Computed values

| crystal | case | method | remark | preferred charge state for a Fermi level at the valence band top of amorphous Si3N4 [e] | stable defect charge for the Fermi level at the bottom of the conduction band of amorphous Si3N4 [e] |
|---|---|---|---|---|---|
| a regular Si atom (as a self-trapping site) near the interface of SiO2 on Si3N4 | 2.4 Å into the amorphous Si3N4 from interface 1, at a site bonded to 4 N | HSE06 hybrid DFT | one site in one model; shallow levels aren't counted | 0.00 | -2 |